When hexagonal PtPd₃ in P6̄m2, #187 (in the unit cell of PtAu₃) is calculated with HSE06 hybrid DFT, the density of states within about 0.2 eV of the Fermi level is 1.659 states/eV per atom and the mean Fermi velocity is 2.981 10⁵ m/s. We ran AFQMC on lime (CaO) (at 12 gigapascals) and found that its bulk modulus is 153 GPa. In the lab, CaO (Fm-3m) at ambient pressure shows a bulk modulus of 111 GPa (300 K). We ran HSE06 hybrid DFT on Zr2NiGe in P21/m and found that its volume is 18 Å³ per atom. When A15 V3Ge in Pm-3n (+2.4% shear strain between [001] and [110]) is calculated with SevenNet-0 (machine-learned potential), the energy relative to the unstrained cell is 1.303 meV/atom and the shear stress is 1.283 GPa. When trigonal HfZr₄VN₆ in P3m1, #156 is calculated with DFT-LDA (remark: not the ground state; doubtful), the density of states within about 0.4 eV of the Fermi level is 0.460 states/eV per atom. When zinc-blende SiGe in F-43m (+3.6% uniaxial strain along [001]) is calculated with GFN1-xTB (tight binding), the lowest optical phonon at the zone centre (negative if imaginary) is 322.6 cm⁻¹. When tetragonal Ti₂RuZn in P4/mmm, #123 is calculated with PET-OMat-S (machine-learned potential), the bulk modulus is 145 GPa. When tetragonal BaCaPt₂N₂ in P4̄m2, #115 is calculated with DFT-LDA, the volume is 18 Å³ per atom.